* lone V ad-atom on Cu(100): r2SCAN+rVV10 distance to the nearest Cu atom (at the easiest hop's saddle) 2.41 Å, height above the clean surface's outermost atom (at the easiest hop's saddle) 1.91 Å, Bader charge (at the easiest hop's saddle) 0.66 e, magnitude of its Hirshfeld spin moment (at the easiest hop's saddle) 3.36 μB